Calculated properties

C-type scandia, Na atom occupying a Sc lattice site, substitutional site 8a, coordination number 6 with O ligands, mean bond length at the site 2.12 Å by r²SCAN => QTAIM charge of the Na atom with the defect in the +2 charge state 0.86 e, QTAIM charge of the Na atom with the defect in the 0 charge state 0.87 e, QTAIM charge of the Na atom with the defect in the -2 charge state 0.86 e
Zn₄SeS₃ (P4̄3m), Na atom occupying a Zn lattice site, ordered alloy by r²SCAN => QTAIM charge of the Na atom with the defect in the -1 charge state 0.82 e